hexagonal Y₂O₃ (P3̄m1, #164) / hybrid DFT (HSE06) / theoretical minimum direct energy gap 6.083 eV / hole effective mass (harmonic mean over directions) 0.895 m_e [expt.: Y2O3 (cubic, Ia-3): band gap = 5.6 eV]
ScB₄Sb₅ (I4̄, #82) / DD-RSH-CAM / theoretical minimum direct energy gap 1.627 eV